Calculated properties

- Ca4IrSn8 in Pmm2: r2SCAN ⟨q_Bader⟩(Ca) 1.35 e, ⟨q_Bader⟩(Ir) -1.52 e, ⟨q_Bader⟩(Sn) -0.49 e
- CaAu10Al2 in Fmmm: r2SCAN resistivity–mean free path product along the worst axis 19.3 ×10⁻¹⁶ Ω m²
- HfNi4Au in F-43m: r2SCAN elastic modulus c11 326 GPa, elastic modulus c12 153 GPa, elastic modulus c44 107 GPa
- La3Cr2AmV2O12 in P2: r²SCAN+U hull distance 31 meV/atom, mass per unit volume 7.44 g/cm3, formation energy per atom including spin-orbit coupling -3.131 eV per atom
- CaMnO2 in Pmmn: r²SCAN+U EFG V_zz (Ca) 1.18 ×10²¹ V/m², Ca-site field-gradient asymmetry parameter 0.47, Ca NQCC (absolute value) 1.16 MHz, position of the highest-frequency peak in the calcium NQR spectrum 0.243 MHz, EFG V_zz (Mn) 3.07 ×10²¹ V/m², Mn-site field-gradient asymmetry parameter 0.48
- YFe4Zn in F-43m: r2SCAN CIE 1976 lightness 80, CIELAB a* (+ red, − green) -1, CIELAB yellow-blue coordinate b* 3, metric chroma C*_ab 3
- LiFe(SeO4)2 in C2/m: r²SCAN+U shifted to the HSE06 gap index of refraction at 589 nm for light polarized 32° from the c-axis 1.90, refractive index along the b axis at 589 nm 1.91, 589 nm refractive index along an indicatrix axis inclined at 34° to a 1.91
- C10H10Cl6N2O2U in P-1: r²SCAN shifted to the HSE06 gap + spin-orbit coupling zero-frequency electronic refractive index 1.73, electronic part of the relative permittivity (ε_el) 2.98, index of refraction n for 589 nm light 1.76, long-wavelength Δn 0.258, birefringence value (Δn) at λ = 589 nm 0.280, Abbe number 31
- Ca3PtBi2 in Pnma: r²SCAN+rVV10 ⟨q_Bader⟩(Ca) 1.38 e, ⟨q_Bader⟩(Pt) -1.44 e, ⟨q_Bader⟩(Bi) -1.35 e
- La2MnIn8 in P4/mmm: r2SCAN EFG V_zz (La) -0.95 ×10²¹ V/m², La-site field-gradient asymmetry parameter 0.00, La NQCC (absolute value) 4.75 MHz, position of the highest-frequency peak in the lanthanum NQR spectrum 1.02 MHz, EFG V_zz (Mn) -1.00 ×10²¹ V/m², Mn-site field-gradient asymmetry parameter 0.00
- YMnCoSi2 in I-4m2: r2SCAN Si 3p orbital occupancy per atom 3.1, band center ε_3p − E_F of occupied Si states -3.57 eV
- Cu2HfSeS2 in C2/m: r2SCAN bulk modulus 53 GPa
- Sc3Cu2Ga in P4/mmm: r2SCAN σ_abs/V for a small spherical nanoparticle in water at λ = 400–700 nm 19 μm²/μm³, σ_abs/V for a small spherical nanoparticle in water at λ = 700–1350 nm 7.8 μm²/μm³
- CoPd4Zn5 in P4/mmm: r2SCAN ⟨q_Bader⟩(Co) -0.07 e, ⟨q_Bader⟩(Pd) -0.48 e, ⟨q_Bader⟩(Zn) 0.40 e
- RbRe2O2F9 in P2/c: r²SCAN+rVV10 shifted to the HSE06 gap direct absorption onset at α = 1 μm⁻¹ 3.26 eV, computed absorption onset relative to the band gap 0.13 eV, direct absorption onset at α = 10 μm⁻¹ 6.73 eV, optical absorption coefficient for vertical transitions at a wavelength of 589 nm 0.00 per μm, η_max of an ideal 0.5 μm thick solar cell (direct transitions only) 1.4 %
- EuNi2Si2N in I4/mmm: r2SCAN closest Si–N contact distance 1.73 Å, closest Ni–Si contact distance 2.26 Å, closest Eu–N contact distance 2.66 Å